Calculated properties

thermal ALD of Ru on Ru(0001) from Ru(hfac)2(CO)2, then SiH4, doses: 10 Pa for 2 s then 100 Pa for 10 s, with 5 s purges, hfac: hexafluoroacetylacetonate; a mean-field microkinetic model on r2SCAN+rVV10//rev-vdW-DF2 (worse than guessing on published processes) (remark: this model missed its lab check; the model has no sink for the precursor's carbon, so any that stays limits growth; no growth of Ru, with solid SiC favoured; that may be false, as this functional puts deposition too far uphill); net Ru growth per cycle (200 °C) 0.00 atoms/nm²; net Ru growth per cycle (300 °C) 0.00 atoms/nm²; net Ru growth per cycle (400 °C) 0.00 atoms/nm²